Calculations on the reaction Al* + 3 F* + 2 H2O(g) → Al vacancy + AlF(OH)2(g) + 2 HF(g) at a top Al atom (originally bonded to 5 F) on (01-12) surface of α-AlF3 at its pentacoordinate site (1.92 nm² surface cell) with ωB97M-V//r2SCAN+rVV10 (remark: r2SCAN+rVV10 missed its lab check on which materials etch) yield an overall reaction energy per atom removed of 6.37 eV.